Calculated properties

When a (11-20) film of MgCuAs (about 8 Å thick (on the ordered crystal's own axes), with Cd for the outermost Mg) is calculated with r2SCAN, the ionization potential is 4.76 eV. We ran HSE06 on a (111) thin film of Br6Rb2Zr (around 12 Å in thickness, indices relative to the ordered structure's axes, outermost Rb exchanged for Cs) and found that its ionization potential is 6.92 eV.